{"formula": "magnesium zinc tin oxide (MgZnSn2O6)", "sg": "No. 146", "xc": "DFT-PBEsol", "θ_D from the mean sound velocity [K]": 475.4}
{"formula": "IrPtGeSi", "sg": "No. 31", "xc": "DFT-PBEsol", "θ_D from the mean sound velocity [K]": 353.4}
{"formula": "Al4PN3", "sg": "No. 221", "xc": "PET-OMat-S (machine-learned potential)", "θ_D from the mean sound velocity [K]": 920.1}
{"formula": "barium iridium arsenide (BaIrAs2)", "sg": "No. 166", "xc": "DFT-PBEsol", "θ_D from the mean sound velocity [K]": 260.9}
{"formula": "Sc-Zr-Sn compound ScZr4Sn", "sg": "No. 65", "xc": "DFT-PBEsol", "θ_D from the mean sound velocity [K]": 282.5}
{"formula": "potassium magnesium tin telluride (K2MgSnTe4)", "sg": "No. 121", "xc": "DFT-PBEsol", "θ_D from the mean sound velocity [K]": 161.9}
{"formula": "InAl2NSb2", "sg": "No. 44", "xc": "DFT-PBEsol", "θ_D from the mean sound velocity [K]": 289.7}
{"formula": "Cd2TiSe2S2", "sg": "No. 42", "xc": "DFT-PBEsol", "θ_D from the mean sound velocity [K]": 178.0}
{"formula": "Ni-Cu-Pb compound Ni2CuPb", "sg": "No. 139", "xc": "DFT (LDA)", "θ_D from the mean sound velocity [K]": 265.6}
{"formula": "Rb2TeO4", "sg": "No. 139", "xc": "hybrid DFT (HSE06)", "θ_D from the mean sound velocity [K]": 344.8}
{"formula": "RbBiTe2", "sg": "R-3m", "xc": "DFT-PBEsol", "θ_D from the mean sound velocity [K]": 155.7}
{"formula": "Zn2GaPN4", "sg": "No. 82", "xc": "optPBE-vdW", "θ_D from the mean sound velocity [K]": 640.7}
{"formula": "Ag-Au-Sn compound AgAuSn8", "sg": "No. 21", "xc": "SevenNet-0 (machine-learned potential)", "θ_D from the mean sound velocity [K]": 106.3}
{"formula": "titanium platinum silicide (TiPtSi)", "sg": "No. 216", "xc": "PET-OMAD-S (machine-learned potential)", "θ_D from the mean sound velocity [K]": 359.9}
{"formula": "FrK2I2Br", "sg": "No. 8", "xc": "DFT-PBEsol", "θ_D from the mean sound velocity [K]": 113.1}
{"formula": "ordered AlAs0.5P0.5", "sg": "No. 21", "xc": "PET-OMat-S (machine-learned potential)", "θ_D from the mean sound velocity [K]": 446.6}
{"formula": "V-Ru-Ni compound VRuNi", "sg": "No. 187", "xc": "hybrid DFT (HSE06)", "θ_D from the mean sound velocity [K]": 446.3}
{"formula": "SnHg4Se2Te3", "sg": "No. 8", "xc": "DFT-PBEsol", "θ_D from the mean sound velocity [K]": 115.1}
{"formula": "Ba2Ag2SeTeBr2", "sg": "No. 99", "xc": "HISS+SOC", "θ_D from the mean sound velocity [K]": 160.9}
{"formula": "Ti-V-Mo-Ir compound TiVMoIr", "sg": "No. 216", "xc": "DFT-PBEsol", "θ_D from the mean sound velocity [K]": 449.9}
{"formula": "Y-Rh-Cd-Al compound Y2RhCdAl4", "sg": "No. 38", "xc": "DFT-PBEsol", "θ_D from the mean sound velocity [K]": 399.5}
{"formula": "MgGa2Se4", "sg": "Cmcm", "xc": "DFT-PBEsol", "θ_D from the mean sound velocity [K]": 238.0}
{"formula": "Y2In3Al3", "sg": "Pmmm", "xc": "DFT-PBEsol", "θ_D from the mean sound velocity [K]": 335.1}
{"formula": "HgZn4STe4", "sg": "I-4", "xc": "DFT-PBEsol", "θ_D from the mean sound velocity [K]": 215.1}